{"compound": "wurtzite AlN", "space_group": "P63mc", "system": "As on N's site, charge +3, spin 1/2, about C1 symmetry, nucleus: Al with 4 N at 1.87 to 1.97 Å, 3.13 Å from the atom with the most spin", "method": "r2SCAN on HSE06 geometries", "²⁷Al nuclear quadrupole coupling constant (NQCC) [MHz]": 8.04, "net unpaired spin inside the atomic Voronoi polyhedron [electrons]": 0.005}
{"compound": "sapphire (alumina)", "system": "phosphorus atom occupying an aluminum lattice site, charge -1, spin 1/2, about C3 symmetry, nucleus: Al with 6 O at 1.84 to 1.98 Å, 3.19 Å from the atom with the most spin, mean of 3 alike", "method": "DD-PBE0 on HSE06 geometries", "²⁷Al nuclear quadrupole coupling constant (NQCC) [MHz]": -4.00, "net unpaired spin inside the atomic Voronoi polyhedron [electrons]": 0.000}
{"compound": "monoclinic HfO2", "space_group": "P21/c", "system": "Al on Hf's site, charge 0, spin 1/2, about C1 symmetry, nucleus: Al with 6 O at 1.85 to 2.10 Å, part of the defect, 2.1 Å from the atom with the most spin", "method": "HSE06", "remark": "a lower, rearranged state exists", "²⁷Al nuclear quadrupole coupling constant (NQCC) [MHz]": 6.30, "EFG asymmetry parameter η": 0.54, "net unpaired spin inside the atomic Voronoi polyhedron [electrons]": -0.007, "s-orbital spin population in the atom's PAW sphere [electrons]": -0.002, "spin-up minus spin-down p occupation in the atom's PAW sphere [electrons]": -0.003, "N_d↑ − N_d↓ in the atom's PAW sphere [electrons]": -0.001}